Simulation summary

[the study of a defect (r2SCAN, against HSE06's band edges)] rhombohedral BiAlO3 [R3c], interstitial O: defect's formation energy in mid-gap, under the growth that favours it = 3.29 eV, interstitial's formation energy in mid-gap, from its element = 2.19 eV